First-principles data

Formula & System & Functional & Remark & Initial-state Ga 1s binding energy relative to the average for gallium in the defect-free film [eV] & Defect-induced initial-state shift in the Ga 1s binding energy of the same atom [eV] \\
\hline
amorphous In-Ga oxide (In:Ga = 1:5) & Ga atom (bonded to 4 O; 3.25 Å from the defect) at an O vacancy holding two H (charge 0; as two H on metals; the missing O was bonded to 3 Ga; nearest metals Ga at 1.9 Å, Ga at 1.9 Å, Ga at 2.1 Å, Ga at 3.1 Å and Ga at 3.6 Å) & r2SCAN meta-GGA & not checked against measurements; a learned potential made the glass; with the core hole its sign may differ & -0.21 & 0.04 \\